1. methyl-functionalized amorphous SiO2 (model of SiOCH) with 2.8 Si-CH3/nm² and 1.4 OH/nm², RuO4 adsorbed on a full inhibitor layer of bis(dimethylamino)dimethylsilane (bound by SiMe2(NMe2)2 + H* → SiC4H12N* + C2H7N; 0.7 per nm²), 1.45 nm² supercell: transition-state theory on optB88-vdW//r2SCAN+rVV10 (remark: not checked against measurements; one patch of a glass that a learned potential made; the slab may have a lower form; with estimated vibrations) Arrhenius parameter Ea of molecular desorption at 250 °C 0.50 eV, log10(k_des/s⁻¹) for molecular desorption at 150 °C 9.4, log10(k_des/s⁻¹) for molecular desorption at 250 °C 10.6, log10(k_des/s⁻¹) for molecular desorption at 350 °C 11.4